Computed values

compound	space group	system	method	remark	largest spin moment on one atom [μB]
MnSbS$_2$Cl	Pnma	-	PBEsol	not the ground state	4.309
WCrO4	Cmmm	Sb substituting for W, 1 in 4	r²SCAN+rVV10	not the ground state	2.581
(11-20) BaVF$_6$ surface	R-3m	film thickness 7.4 Å	r2SCAN	-	0.824
chalcopyrite MgSiP2	I-42d	Na substituting for Mg, 1 in 16	r²SCAN50	-	0.091